When the gas-phase dissociative electron attachment e⁻ + SnMe2Br2 → SnMeBr2 + CH3⁻ is calculated with r2SCAN-D4//ωB97X-D3(BJ) (remark: not checked against measurements), the 0 K thermochemical threshold energy is 2.67 eV.

We ran ωB97M-V//ωB97X-D3(BJ) on the gas-phase dissociative electron attachment e⁻ + Si(OH)2(OMe)2 → Si(OH)2(OMe) + OCH3⁻ (remark: not checked against measurements) and found that its 0 K thermochemical threshold energy is 3.87 eV.

When the gas-phase dissociative electron attachment e⁻ + EtCpH → C6H7⁻ (SMILES [CH2]C1=CC=CC1) + CH3 (parent molecule: 1-ethylcyclopentadiene) is calculated with B2GP-PLYP-D3(BJ)//ωB97X-D3(BJ) (remark: not checked against measurements), the 0 K thermochemical threshold energy is 2.33 eV.

We ran r2SCAN-D4//ωB97X-D3(BJ) on the gas-phase dissociative ionization e⁻ + InMe2Cl → InMeCl + CH3⁺ + 2 e⁻ (remark: not checked against measurements) and found that its 0 K thermochemical threshold energy is 12.53 eV.

We ran ωB97M-V//ωB97X-D3(BJ) on the gas-phase ion-pair formation e⁻ + InH(NEtMe) → InH⁻ + NEtMe⁺ (rearranged) + e⁻ (remark: not checked against measurements) and found that its 0 K thermochemical threshold energy is 5.98 eV.

We ran ωB97M-V//ωB97X-D3(BJ) on the gas-phase dissociative electron attachment e⁻ + HfF2(OH)2 → HfF(OH)2 + F⁻ (remark: not checked against measurements) and found that its 0 K thermochemical threshold energy is 3.62 eV.

We ran r2SCAN-D4//ωB97X-D3(BJ) on Br⁻ formation from gaseous SiBr₃ by electron-induced ion-pair dissociation, leaving SiBr₂⁺ (remark: not checked against measurements) and found that its 0 K thermochemical threshold energy is 8.15 eV.

We ran ωB97M-V//ωB97X-D3(BJ) on the gas-phase dissociative ionization e⁻ + InF3(NCMe) → InF3 + MeCN⁺ + 2 e⁻ (NCMe: acetonitrile) (remark: not checked against measurements) and found that its 0 K thermochemical threshold energy is 12.99 eV.